Task: estimate the r2SCAN meta-GGA result for tetragonal Nb2 Pt9 Zn1 (space group No. 123).
Answer: mean Bader charge (Nb) 1.74 e, mean Bader charge (Pt) -0.47 e and mean Bader charge (Zn) 0.75 e

Task: estimate the r2SCAN meta-GGA result for orthorhombic Mg2 Pd1 Sr1 (space group No. 63).
Answer: mean Bader charge (Sr) 1.26 e, mean Bader charge (Mg) 0.94 e and mean Bader charge (Pd) -3.14 e